DFT results

When the (Al_Zr + Al_Zr) complex in monoclinic ZrO2 (space group No. 14) (charge -1, spin 1/2, about C1 symmetry, nucleus: Zr with 7 O at 2.09 to 2.25 Å, 3.42 Å from the atom with the most spin) is calculated with r2SCAN on HSE06 geometries (remark: this charge is never the stable one; the isotropic part is numerically unsure by about 3 MHz; the isotropic part lacks core polarization; in a test radical the isotropic part was over 25% off the all-electron value), the isotropic component of the ⁹¹Zr hyperfine tensor is 2.94 MHz.